Calculated properties

[r2SCAN meta-GGA] Au3 N2 Ta6 (space group C2/m, No. 12): formation energy = -0.55 eV atom⁻¹
[r2SCAN meta-GGA] D024 ThPd₃: magnetic moment = 0.00 Bohr magnetons per atom